[r2SCAN+rVV10//rev-vdW-DF2] N atom adsorbed on Rh(111) at a Cl precoverage of 6.0 nm⁻², simulation cell of 1.01 nm² in the surface plane (remark: the same calculation in rev-vdW-DF2 missed its lab check on clean surfaces; the slab's lower magnetic state isn't used): ΔE_form (ref. NH3(g) and H2(g)) = 1.01 eV, E_ads − E_ads(clean surface), positive if weaker = 0.67 eV
[HISS] V_C near the interface of SiO2 on the 4H polytype of SiC, (1-100) face, 3.8 Å into the 4H-SiC from interface 2, at a site bonded to 4 Si, Fermi level at the VBM of 4H-SiC, against graphite (remark: one site in one model; not checked against measurements): formation energy for a defect charge of +2 = 1.47 eV, formation energy for a defect charge of +1 = 3.22 eV, formation energy for a defect charge of 0 = 5.14 eV, formation energy for a defect charge of -1 = 8.21 eV, formation energy for a defect charge of -2 = 11.34 eV